Computed values

Compound; Case; Functional; Result
5-atom rhodium nucleus on the clean TiN(100) surface; lowest-energy 3D or upright configuration; r2SCAN+rVV10; "shortest Rh-Rh distance within the cluster 2.57 Å; shortest distance to a surface N atom 1.96 Å; net Bader charge on the cluster -1.38 e; net Hirshfeld spin moment on the cluster 0.0 μB; adhesion energy against the free cluster frozen in this shape (positive if bound) 10.65 eV"
Rh_2 cluster adsorbed on Cu(111); energetically best arrangement flat on the substrate; r2SCAN+rVV10; "shortest Rh-Rh distance within the cluster 2.38 Å; shortest distance to a surface Cu atom 2.43 Å; net Bader charge on the cluster -0.23 e; net Hirshfeld spin moment on the cluster 2.6 μB; adhesion energy against the free cluster frozen in this shape (positive if bound) 5.73 eV"